Simulation summary

crystal	symmetry	method	result
CsAlH5As3O12	Cc	r2SCAN meta-GGA	⟨q_Bader⟩(Cs) 0.92 e; ⟨q_Bader⟩(Al) 2.61 e; ⟨q_Bader⟩(H) 0.65 e; ⟨q_Bader⟩(As) 2.85 e; ⟨q_Bader⟩(O) -1.28 e
K₂ZnI₂Br₂	Ama2, No. 40	r²SCAN+rVV10	K 3p electron count per atom (filled states) 6.0; occupied K 3p band center relative to the valence band maximum -12.35 eV; Zn 3d electron count per atom (filled states) 10; occupied Zn 3d band center relative to the valence band maximum -5.54 eV; I 5p electron count per atom (filled states) 5.6; occupied I 5p band center relative to the valence band maximum -0.80 eV